Q: What does AM05 give for SrLaPt₂As₂ in P3̄m1 (remark: doubtful: it includes the strain energy of another functional's geometry)?
A: The ΔH_f is -1.1 eV atom⁻¹.

Q: What does DFT (PBEsol) give for vanadium incorporated on the Ta sublattice (12-fold site) in Ta₃B₂ in P4/mbm (on 1 of 18 sublattice sites)?
A: The substitution energy E_sub is -0.2 eV.

Q: What does DFT-LDA give for NbMnPd₂ in P4/mmm?
A: The DOS within ~0.4 eV of E_F is 0.605 states/eV per atom, the spin polarization ratio near the Fermi energy is -63.61 % and the max. atomic spin moment m_s is 2.547 μB.

Q: What does DFT (PBEsol) give for neutral V(Ta) in TaMnPt₂ in P4/mmm (32-atom simulation cell)?
A: The DOS within ~0.4 eV of E_F is 0.527 states/eV per atom, the spin polarization ratio near the Fermi energy is -37.31 %, the net μ_spin per cell is 19.47 μB and the max. atomic spin moment m_s is 3.083 μB.

Q: What does r2SCAN meta-GGA give for a (100)-oriented surface of Hf₄TiC₅ in I4/m (slab thickness = 3.6 Å)?
A: The average nearest-neighbor distance is 2.138 angstrom, the distance between the top and bottom atomic planes of the slab is 3.215 angstrom and the minimum atomic pair distance r_min is 2.096 angstrom.

Q: What does optB88-vdW give for Ge substituting for C (next to 2 Hf, 1 Mo and 3 Zr) in HfZr2MoC4 in P-1 (1 in 16)?
A: The DOS within ~0.4 eV of E_F is 0.349 states/eV per atom.

Task: estimate the HSE06 hybrid DFT result for a (101)-oriented surface of Ta₃W₂Ru in P4/mmm (slab thickness = 12.1 Å).
Answer: theoretical E_gap 0.0 eV

Q: What does HSE06 hybrid DFT give for neutral V(As) (site 3 of 4) in InAl₅As₆ in R3 (24-atom simulation cell) (remark: doubtful)?
A: The theoretical width of the largest electronic gap close to E_F is 0.841 eV and the net μ_spin per cell is 1 μB.

Task: estimate the r2SCAN meta-GGA result for the (11-20) surface of δ-Al3Ni2 in P-3m1 (4.0 Å film).
Answer: DOS within ~0.2 eV of E_F 0.667 states/eV per atom

Q: What does HLE16 give for CoOsF₆ in R3̄?
A: The max. atomic spin moment m_s is 2.675 μB.

Q: What does DFT (PBEsol) give for TlHfS₂Cl in P2₁/m?
A: The θ_D from elastic constants is 158.1 K.

Task: estimate the r2SCAN+SOC result for a (112̄0)-oriented surface of TaMoSi₂C₄ in P3m1 (slab thickness = 7.8 Å).
Answer: vacuum work function 4.5 eV

Q: What does MACE-MPA-0 (machine-learned potential) give for a neutral Se vacancy in HgZnSe2 in P-4m2 (32-atom cell, from the pure elements)?
A: The formation enthalpy is 1.8 eV.

Q: What does DFT (PBEsol) give for Li₂MgZrSe₂S₂ in P2/m?
A: The atomic volume is 19 Å³/atom.

Q: What does MACE-MPA-0 (machine-learned potential) give for BaSrAg₈Zn₂ in P6̄m2?
A: The elastic stiffness coefficient c44 is 19.14 GPa, the max. Γ phonon freq. (computed cell) is 165.2 cm-1, the mixing energy relative to SrAg₄Zn and BaAg₄Zn in the P6̄m2 structure is 0.507 meV per atom, the Poisson's ratio ν_H in the Hill approximation is 0.333, the speed of sound (longitudinal, polycrystalline) is 3.189 km s⁻¹ and the shear sound speed (polycrystalline) is 1.596 km s⁻¹.

Q: What does r2SCAN+D3(BJ)-ATM give for Li(Hg) in HgGa₂Se₃Te in P1 (on 1 of 5 sublattice sites)?
A: The theoretical width of the largest electronic gap close to E_F is 1.378 eV and the theoretical energy gap between occupied and unoccupied states is 0.000 eV.